[r²SCAN on r²SCAN+rVV10 geometries] non-crystalline SiCN hydrogenated to 39 at.% H (cell formula Si36N22C28H54), one H2O molecule, in the limiting constriction of one cell, whose centre lies 2 Å from the nearest atom of the undistorted network, shortest contact 1.92 Å for H···H (remark: not checked against measurements; the glass is a bond-switching model; for the intact gas, which may also react with the glass): barrier to permeation (highest point of the easiest path through the glass, relative to the free gas) = -0.03 eV, barrier to diffusion (highest point of the easiest path through the glass, relative to the lowest site) = 0.29 eV
[r²SCAN on HSE06 geometries] α-Al2O3 in R-3c, C on O's site, charge +1, spin 1/2, about C1 symmetry, nucleus: Al with 6 O at 1.83 to 1.97 Å, 2.92 Å from the atom with the most spin (remark: this charge is never the stable one): quadrupole coupling eQVzz/h of ²⁷Al = 4.75 MHz, net spin on the atom (in its Voronoi cell) = 0.006 electrons
[harmonic transition-state theory on rev-vdW-DF2] reaction Mo(CH3C(CH2)(CH3)N)((CH3)3CN)Cl2* → Mo((CH3)3CN)Cl2* + CH3C(CH2)(CH3)N* on Mo(110) (remark: this method missed its lab check on barriers; the barrier may be far too high, as the path may not begin at the reactant's lowest pose; further bonds break past the saddle): log10 of the forward rate constant in s⁻¹ (200 °C) = 5.7, log10 of the forward rate constant in s⁻¹ (300 °C) = 7.0, log10 of the forward rate constant in s⁻¹ (400 °C) = 7.8
[r²SCAN+rVV10] a 2-atom Ir cluster on a free monolayer of MoS2, with one top S in 16 missing, lowest form found, unreacted with the surface (remark: this method missed its lab check): energy per atom relative to the bulk metal = 2.54 eV, binding energy per atom against free atoms (positive if bound) = 5.03 eV
[r²SCAN-D4//PBE0-D3(BJ)] gas-phase reaction SiHBr3 → SiHBr2 + Br (remark: not checked against measurements): reaction enthalpy at 298 K = 365.9 kJ/mol
[B2GP-PLYP-D3(BJ)//ωB97X-D3(BJ)] gas-phase dissociative electron attachment e⁻ + Se(SiMe3)F → Se(SiMe3)⁻ + F (remark: not checked against measurements): thermochemical threshold energy at 0 K = 0.85 eV
[HSE06] AlN (aluminum nitride), Pt replacing Al (PtAl): distance from the Pt atom to its nearest neighbour, N (charge +2) = 1.97 Å, displacement of the Pt atom from the lattice site (charge +2) = 0.18 Å, distance from the Pt atom to its nearest neighbour, N (charge +1) = 2.01 Å, displacement of the Pt atom from the lattice site (charge +1) = 0.13 Å, distance from the Pt atom to its nearest neighbour, N (charge 0) = 2.09 Å, displacement of the Pt atom from the lattice site (charge 0) = 0.03 Å
[optB88-vdW//r²SCAN+rVV10] amorphous Si3N4 with 4.3 NH2 and 4.3 NH per nm², reaction [C11H19O2]* + MoCl5 → Cl* + [C11H19O2]MoCl4 at a full inhibitor layer of 2,2,6,6-tetramethyl-3,5-heptanedione (enol) (bound by Hthd + NH2* → C11H19O2* + NH3; 1.7 per nm²), less one molecule per cell,, 1.16 nm² cell (remark: not checked against measurements; its edge-sharing tetrahedra may be unusually reactive; its electronic state is in doubt; one patch of a glass that a learned potential made; the reference layer relaxed to a lower form; the slab has a lower form): reaction energy (from the separated reactants to the adsorbed products) = -0.49 eV
[r²SCAN+rVV10 on rescaled rev-vdW-DF2 geometries] Nb in place of one Si atom 4.4 Å below the Si-terminated tetragonal MoSi2(112) surface (remark: the same calculation in rev-vdW-DF2 missed its lab check on pure metals): substitution energy (Nb taken from solid Nb, Si returned to solid Si) = 1.67 eV
[r²SCAN on r²SCAN+rVV10 geometries] clean m-ZrO2(-111), surface Zr atom (bonded to 6 O, and to Cl of the adsorbate; 1.0 Å below the adsorbate-free surface's top heavy atom; one of 2 alike) beside intact adsorbed MoO2Cl2, adsorbed at a surface density of 0.75 × 10¹⁴ per cm² (remark: at best metastable, as a reacted form is lower): Bader charge of Zr (ground state) = 2.62 e, Bader charge of Zr (with the core hole, counting its charge) = 2.65 e, range of the initial-state Zr 3d5/2 shifts over the like atoms (highest less lowest) = 0.12 eV
[r2SCAN] wurtzite AlN with Zn on 16.7% of the cation sites and Si on 16.7% of the cation sites, (0001) film at +1% biaxial strain, one quasi-random Al32Zn8Si8N48 cell (remark: the same calculation in r2SCAN+rVV10 missed its lab check): electromechanical coupling kt² = 5.1 %
[r²SCAN+rVV10] HCOOH adsorbed on W(110), with half a layer of O in threefold hollows (2×1), coverage 0.88 per nm², intact (remark: not checked against measurements; at best metastable, as a reacted form is lower in r2SCAN+rVV10): adsorption energy (negative if bound) = -1.31 eV
[ωB97M-V//ωB97X-D3(BJ)] gaseous InMe2(NH3)⁻, in loosely held pieces, anion of: amminedimethylindium: ground-state spin multiplicity = 1
[r2SCAN] SiC (silicon carbide) in F-43m, tensile axis ∥ [100], all other σij = 0: volume change (at 15% tensile strain) = 10.2 %, volume change (at 17.5% tensile strain) = 12.2 %, volume change (at 20% tensile strain) = 14.6 %, volume change (at 22.5% tensile strain) = 17.1 %, volume change (at 25% tensile strain) = 19.9 %, volume change (at 27.5% tensile strain) = 22.9 %
[ωB97M-V//r²SCAN+rVV10] amorphous AlOF model, ligand transfer F* + Hacac → acac* + HF, which hands acac to a top Al atom (originally bonded to 4 F and 2 O), cell area 1.39 nm² (remark: not checked against measurements; one site of one small amorphous model; other bonds change too; the starting site has a lower form): reaction energy (from the separated reactants to the adsorbed products, before desorption) = 0.49 eV
[harmonic transition-state theory on rev-vdW-DF2] CH3CH(CH3)NC(CH3)N* dissociation to CH3C(CH3)NC(CH3)N* + H* on the CoSi(100) surface exposing both Co and Si (remark: this method missed its lab check on barriers): log10 of the forward rate constant in s⁻¹ (200 °C) = 6.3, log10 of the forward rate constant in s⁻¹ (300 °C) = 7.6, log10 of the forward rate constant in s⁻¹ (400 °C) = 8.5, log10 of the backward rate constant in s⁻¹ (300 °C, per site at unit coverages) = 9.6
[HSE06 on r²SCAN geometries] Ge (germanium) in Fd-3m, ordered alloy formed by replacing 1 out of every 8 Ge atoms with Sn, Ge7Sn (P-43m), uncharged cell, stretched in the [111] direction with all other strains free to relax (remark: not checked against measurements; a rough estimate, from a coarse k-mesh; earlier instabilities weren't tested): ideal tensile strength (estimated at r2SCAN's peak strain) = 13.9 GPa
[HSE06 on r²SCAN geometries] a-InGaZnO (In:Ga:Zn = 1:4:1), Ga atom (bonded to 4 O at 1.81 to 1.86 Å), sample 1, generated by quenching, no defect introduced (remark: such values missed their lab check; a learned potential made the glass): quadrupole coupling C_Q of ⁷¹Ga = 18.9 MHz
[r²SCAN + Landauer transport] the L12 Al3Sc(111) / 11.5 F atoms per nm² / L12 Al3Sc(111) junction, listed from the bottom up, close-packed rows parallel, the two leads twinned (remark: this method missed its lab check on sharp joins of pure metals; an idealized interface; a lower structure may exist): specific resistance = 3.57 fΩ m², mean electron reflection probability = 65.8 %, Landauer conductance per area = 0.1843 ×10¹⁵ S/m²
[scalar-relativistic r²SCAN] isolated neutral Al–Pt diatomic system, lowest unrestricted SCF solution located: expectation value of S² (0.25 Å apart) = 0.76, expectation value of S² (0.3 Å apart) = 3.75, expectation value of S² (0.35 Å apart) = 3.75, expectation value of S² (0.4 Å apart) = 0.76, expectation value of S² (0.45 Å apart) = 0.76, expectation value of S² (0.5 Å apart) = 3.76
[LAK on r²SCAN geometries] indium gallium oxide (amorphous, 2 In per 1 Ga), In atom (neighbours O at 2.08, 2.10, 2.16, 2.32 and 2.33 Å; nearest metal In at 3.21 Å; 2.06 Å from the defect) at an O vacancy (charge +1; the missing O was bonded to 3 In; nearest metals In at 1.9 Å, In at 2.1 Å, In at 2.3 Å, In at 3.4 Å and In at 3.4 Å) (remark: a learned potential made the glass; this form is never the stable one in HSE06): net s spin on the atom (in its PAW sphere) = 0.022 electrons, net p spin on the atom (in its PAW sphere) = 0.021 electrons, net d spin on the atom (in its PAW sphere) = 0.012 electrons
[RPBE ΔSCF on r²SCAN+rVV10 geometries] bare NiAl(110), C atom (bonded to 3 H and N) of intact adsorbed HNEtMe, coverage 1.08 per nm² (remark: its lab check passed, but had no case like this; the hole is probably overscreened in this small cell): core-level C 1s binding energy (from the Fermi level, calibrated to one measured line) = 286.03 eV
[LAK + Boltzmann transport with a constant mean free path] rock-salt TiN in Fm-3m, r2SCAN structure (remark: the same calculation in r2SCAN missed its lab check): ordinary weak-field Hall coefficient at 295 K (negative if electron-like) = -0.873 ×10⁻¹⁰ m³/C
[rev-vdW-DF2] Rh(CF3C(O)CC(CF3)O)* → Rh* + CF3C(O)CC(CF3)O* on Rh(111): Rh-O distance in the transition state (breaking bond) = 2.33 Å, magnitude of the transition state's imaginary frequency (rigid slab) = 37 cm-1, net Bader charge on the adsorbate in the transition state = -0.73 e, zero-point correction to the forward barrier = 0.01 eV
[harmonic transition-state theory on optB88-vdW//rev-vdW-DF2] reaction Cu(CH3)* + H* → Cu* + CH4* on Al-terminated θ-CuAl2(001) (remark: the same calculation in rev-vdW-DF2 missed its lab check on barriers; the surface itself rearranges; the saddle is only one stage's, and another may be higher; DFT didn't follow the whole path): log10 of the backward rate constant in s⁻¹ (300 °C, per site at unit coverages) = 1.8
[LAK with a full core hole on r²SCAN geometries] amorphous InGaZnO4 (cooled at 3 K/ps), O atom (neighbours Ga at 1.86 Å (which has 4 O), In at 2.06 Å (5 O), In at 2.20 Å (5 O)), defect-free, quenched sample 2, rearranged to a lower form, 1 eV broadening, energy scale calibrated to ZnO's measured peak (remark: not checked against measurements; a learned potential made the glass): peak cross-section of the O K-edge absorption (1st of 3 peaks) = 0.77 Mb, peak cross-section of the O K-edge absorption (2nd of 3 peaks) = 0.99 Mb, peak cross-section of the O K-edge absorption (3rd of 3 peaks) = 0.58 Mb
[r²SCAN ΔSCF on r²SCAN+rVV10 geometries] amorphous SiO2 with a surface OH density of 4.1 nm⁻², N atom (in a molecule with no bond to the surface; bonded to 2 C and Sn; accepting an H bond from O) of intact adsorbed Sn(NMe2)4, adsorbed at a surface density of 0.69 × 10¹⁴ per cm² (remark: its lab check passed, but had no case like this; one small patch, and a learned potential made the glass; the surface is metastable, as it has a lower form; at best metastable, as a reacted form is lower): core-level N 1s binding energy (from the vacuum level of the adsorbate-free surface, calibrated to one measured line) = 404.73 eV
[HSE06 at r²SCAN's lattice] Si (silicon), C-Te pair (CSi–TeSi), C3v-symmetric defect, net charge 0: mean distance from C to 3 Si neighbours (for the defect's C, 64-site cell, one k-point) = 1.875 Å
[ωB97M-V/SMD//B3LYP-D4 with no outer waters] aqueous [Co(NH3)4(H2O)2]²⁺, octahedral, quartet: intrinsic atomic orbital charge on Co = 1.38 e, mean intrinsic atomic orbital charge per ammonia ligand = 0.12 e, mean intrinsic atomic orbital charge per water ligand = 0.07 e, intrinsic atomic orbital charge on the most positive H = 0.428 e, spin population on Co = 2.77
[ωB97M-V/SMD//B3LYP-D4] the first transition state in the aqueous cleavage of the Si-O bond of SiF3-OSiH3 (a cluster model of SiO2) by HF with H3PO4, 3 further explicit waters, etchant at 1 mol/L, its parts already together, associative path; at this point: Si-F forms and H transfer: Si-O Wiberg bond order (bond to the leaving group) = 0.80, intrinsic atomic orbital charge on the central Si = 2.11 e, intrinsic atomic orbital charge on the leaving O = -1.01 e, Si-F Wiberg bond order (forming bond) = 0.06
[transition-state theory on optB88-vdW//r²SCAN+rVV10] bare Ru(0001) slab, H2O adsorbed on a full inhibitor layer of hexafluoroacetylacetone (enol) (bound by Hhfac → C5HO2F6* + ½ H2; 2.5 per nm²), 1.57 nm² surface unit cell, gas-phase pressure of 10 Pa (remark: r2SCAN+rVV10 missed its lab check on layers' densities and losses; includes a rearrangement of the surface): log10 of the equilibrium fractional coverage by the intact molecule, ignoring reactions (250 °C) = -5.8
[scalar-relativistic LDA] an isolated pair of neutral Co and Pt atoms, lowest electronic state found, head-on collision, by centre-of-mass energy (remark: not checked against measurements; lacks spin-orbit coupling, which matters here): distance of closest approach (at 1 eV) = 1.634 Å, distance of closest approach (at 3 eV) = 1.583 Å, distance of closest approach (at 10 eV) = 1.466 Å, distance of closest approach (at 30 eV) = 1.297 Å, distance of closest approach (at 100 eV) = 1.071 Å